According to r2SCAN+rVV10, a surface Si atom (bonded to 3 Si, and to Ru of the adsorbate; 1.3 Å below the adsorbate-free surface's top heavy atom; one of 2 alike) beside the adsorbed product of the step Si-H* + RuCp2 → Si-Ru(C5H5)* + CpH on Si(100)-(2×1) with two H atoms per dimer, one at each end (coverage 0.85 per nm²) (remark: the product may have lower forms) has a shortest Si-Si bond distance of 2.28 angstrom, a longest Si–Si bond of 2.35 angstrom and a substrate–adsorbate bond distance d(Si–Ru) of 2.46 angstrom.